Simulation summary

| Formula | Space group | System | Method | Remark | Result |
|---|---|---|---|---|---|
| Pb3Ge2Sn | I-4m2 | -1.5% biaxial strain in the (001) plane | PBEsol | - | density of states within about 0.2 eV of the Fermi level 0.266 states/eV per atom; energy relative to the unstrained cell 1.803 meV/atom; mean in-plane stress, positive in tension -0.581 GPa |
| orthorhombic ordered Zr₃Co₂Si₁.₅Ge₁.₅ | #38 | - | SevenNet-0 (machine-learned potential) | - | shear modulus (Hill average) 47.52 GPa; Young's modulus (Hill average) 129.4 GPa; Poisson's ratio (Hill average) 0.361; longitudinal speed of sound in a polycrystal 5.604 km/s; transverse speed of sound in a polycrystal 2.611 km/s; elastic Debye temperature 346.2 K |
| tetragonal CsCuF₄ | #123 | - | LDA | without LO-TO splitting | highest zone-center phonon frequency 607 cm⁻¹ |
| monoclinic Al₂Se₅ | #12 | at 1.5 GPa | r²SCAN+D3(BJ) | - | lattice constant a 12.37 Å; lattice constant b 3.747 Å; lattice constant c 8.751 Å; density 4.537 g/cm³; mean distance to the nearest neighbour 2.402 Å; shortest distance from Al to its first shell of neighbours 2.327 Å |